Task: estimate the r2SCAN on r2SCAN+rVV10 geometries result for a C atom (in C2F3O2; bonded to 3 F and C) of the adsorbed product of the step OH* + CF3COOH → O2CCF3* + H2O on (101)-oriented α-cristobalite SiO2 with a single-silanol surface concentration of 4.9 × 10¹⁴ cm⁻² (coverage 0.61 per nm²) (remark: the product may have lower forms).
Answer: ground-state partial charge on C from Bader analysis 1.89 e, Bader atomic charge q(C) in the core-hole final state, hole charge counted 0.94 e and adsorbate's uptake of Bader electrons in response to core ionisation (overstates the charge transfer) 0.08